DFT results

Ta3Zr on amorphous Al2O3; r²SCAN (remark: a learned potential made the glass; this method failed a lab check: effective work function on HfO₂); effective work function 3.751 eV
junction between KNb0.25Ta0.75O3 and CaTi0.5Hf0.5O3, coherently strained to (001)-oriented SrTiO3; a dielectric-dependent hybrid + spin-orbit coupling; valence band offset Ev(first layer) − Ev(second layer) -0.026 eV; computed energy gap of the first layer 3.551 eV; computed energy gap of the second layer 4.915 eV
amorphous Al2O3 with a crystalline Mo3ZrC4 metal gate, interfacial oxygen 7 nm⁻²; r²SCAN (remark: a learned potential made the glass; this method failed its lab check); effective work function 4.709 eV
YSi(010) (Cmcm) grown on ScBO3(10-11) (R-3c); r2SCAN+rVV10 (remark: this method failed a lab check: work of separation); separation work 1.34 J m-2
junction between Ga0.0625Al0.9375P and GaP0.875As0.125, coherently strained to (001)-oriented GaAs; HSE06 + spin-orbit coupling; conduction band offset Ec(second layer) − Ec(first layer) 0.370 eV; valence band offset Ev(first layer) − Ev(second layer) -0.626 eV; computed energy gap of the first layer 1.870 eV; computed energy gap of the second layer 1.615 eV
6H-SiC(000-1)/MnPd3 interface; r2SCAN with HSE06 band edges (remark: this method failed its lab check); electron Schottky barrier 0.87 eV; hole Schottky barrier 2.04 eV
W(110) coating on wolframite-structured InTaO4(−111); r2SCAN+rVV10 (remark: this method failed a lab check: a work of adhesion's change between two substrates); ideal work of separation (W_sep) 2.01 J m-2; Wad (capped at 2γ_metal) 2.01 J m-2; contact angle (CA) 119 °
AgAlS2(101) (I-42d)/AgGaS2(101) (I-42d); r2SCAN+rVV10 with HSE06 band edges (remark: not checked against measurements); valence band offset Ev(film) − Ev(substrate) -0.31 eV; conduction band offset Ec(film) − Ec(substrate) 0.61 eV
Pm-3m ScPt3(100) on P-3m1 Ce2N2Se(01-11); r2SCAN+rVV10 with HSE06 band edges (remark: this method failed a lab check: a barrier's change between two metals on one substrate); electron Schottky barrier 0.58 eV; hole Schottky barrier 1.29 eV
Ni3Se2(10-11) (R32) grown on GeTe(100) (Fm-3m); r2SCAN+rVV10 (remark: this method failed a lab check: work of separation); separation work 0.93 J m-2
F-43m CdSe(110) on I-42d CuGaTe2(110); r2SCAN+rVV10 with HSE06 band edges; valence band offset Ev(film) − Ev(substrate) -1.06 eV; conduction band offset Ec(film) − Ec(substrate) -0.87 eV
junction between ZnSe0.875S0.125 and Mg0.6875Zn0.3125S, coherently strained to (001)-oriented GaAs; HSE06 + spin-orbit coupling; conduction band offset Ec(second layer) − Ec(first layer) 0.374 eV; valence band offset Ev(first layer) − Ev(second layer) 1.198 eV; computed energy gap of the first layer 2.362 eV; computed energy gap of the second layer 3.933 eV